When a (100)-oriented surface of titanium tungsten oxide (TiWO$_{5}$) (#31) (d$_{slab}$ = 7.6 Å) is calculated with WC, the ionization potential is 7.05 eV.
We ran RPBE on YInGa$_{4}$Al$_{2}$N$_{8}$ (#8) and found that its mean electron mass is 0.19 electron masses.
When a Ru-on-Mn substitution in orthorhombic MnAl$_{6}$ (substituted fraction x = 1/4) is calculated with DFT (PBE), the density of states within about 0.4 eV of the Fermi level is 0.300 states/eV per atom.
When Hf$_{2}$Zr$_{2}$C$_{3}$N (#166) is calculated with BLYP, the density of states within about 0.4 eV of the Fermi level is 0.161 states/eV per atom.
When Hg substituting for B in BAl3N4 (P-43m) (1 in 4) is calculated with HSEsol, the computed widest gap near the Fermi level is 4.074 eV and the computed gap between filled and empty levels is 0.000 eV.
When a (101)-oriented surface of β-copper mercury iodide (d$_{slab}$ = 5.6 Å) is calculated with DFT (PBE), the ionization potential is 5.35 eV.
When a (010)-oriented surface of magnesium nickel carbide (Mg$_{3}$NiC$_{4}$) (#71) (d$_{slab}$ = 6.5 Å) is calculated with DFT (PBEsol), the work function is 4.08 eV.
We ran DFT (PBE) on a (110)-oriented surface of aluminum nitride (AlN) (#216) (d$_{slab}$ = 9.3 Å) and found that its ionization potential is 5.65 eV. In the lab, AlN (P63mc) shows an ionisation energy of 9.5 eV (air-exposed epitaxial film, unchanged after sputter and anneal, synchrotron ARUPS).
We ran DFT (PBE) on a (010)-oriented surface of tantalum niobium phosphide (TaNbP$_{2}$) (#44) (d$_{slab}$ = 10.0 Å) (remark: doubtful: it includes the strain energy of another functional's geometry) and found that its surface energy is 2.71 J/m².
When a (10$\bar{1}$1)-oriented surface of germanium (Ge) (#194) (d$_{slab}$ = 9.3 Å) is calculated with DFT (PBE), the surface energy is 0.34 J/m². As measured, Ge (Fd-3m) has a surface energy of 1.06 J/m² ({111} implied).
We ran DFT-LDA on a (0001)-oriented surface of stannic oxide (SnO$_{2}$) (#154) (d$_{slab}$ = 10.4 Å) and found that its electron affinity is 5.79 eV. Measurements on SnO2 (phase not stated) find an electron affinity of 4.3 eV (conduction band minimum relative to vacuum).
We ran MACE-MPA-0+D3(BJ) (machine-learned potential) on In6Ga2Se5S3 (P3m1) and found that its bulk modulus is 30 GPa.
We ran HSEsol on a (0001)-oriented surface of molybdenum indium telluride (Mo$_{3}$InTe$_{3}$) (#176) (d$_{slab}$ = 4.6 Å) (remark: doubtful: the step to a band edge, which was taken from another method's bands, may not hold here) and found that its work function is 4.79 eV.
When a neutral S vacancy (next to 3 Ga) in InGa3Se2S2 (P3m1) (32-atom cell, from the pure elements) is calculated with DFT (PBE) (remark: doubtful: it includes the strain energy of another functional's geometry), the defect formation energy is 2.91 eV.
We ran PET-OMAD-S+D3(BJ) (machine-learned potential) on an In-on-Mo substitution in tungsten molybdenum sulfide (WMoS$_{4}$) (#160) (substituted fraction x = 1/4) and found that its substitution energy is 4.88 eV.
When a 2D sheet of GaNbS$_{2}$Se$_{2}$ (#6) (1-layer) is calculated with PBE+D3(BJ), the cleavage energy is 0.41 J/m².